Calculated properties

We ran PBE+D3(BJ) on Nb1 Pt2 S1 Se7 Ta1 (Pm, monoclinic) (remark: doubtful: the cell and its end members may not have kept one structure) and found that its ΔH_mix relative to Ta2Pt2SSe7 (Pm) and Nb2Pt2SSe7 (Pm) is 1.873 meV per atom.